zinc-blende ZnS(110), with one H2S for each top Zn, a third of them split into SH and H, reaction S-H* + ZnEt2 → S-ZnEt* + C2H6 (first ligand exchange), 1.22 nm² cell by r2SCAN+rVV10 (remark: the reference surface relaxed to a lower form) -> bond distance of the new Zn-S bond in the product state 2.37 Å